{"formula": "gas-phase dissociation IrCp(NCMe)⁺ → Ir(NCMe) + Cp⁺", "case": "NCMe: acetonitrile", "xc": "ωB97M-V//ωB97X-D3(BJ)", "remark": "not checked against measurements", "0 K dissociation energy [eV]": 6.21}
{"formula": "H-terminated Si(110) (apart from the reaction site)", "case": "band of the bend of SiH bonded to three Si (6 modes per cell) at the reacting site before the step SiHCl3(g) → SiHCl2* + Cl* (at two bonded surface atoms (bare Si and bare Si)), slab model with a cell area of 1.3 nm²", "xc": "r²SCAN+rVV10", "remark": "not checked against measurements; this method's intensities are noisy on Si and Ge, and weak ones by twofold or more", "absolute IR intensity A per cell (E-field perpendicular to the surface) [km/mol]": 3.5}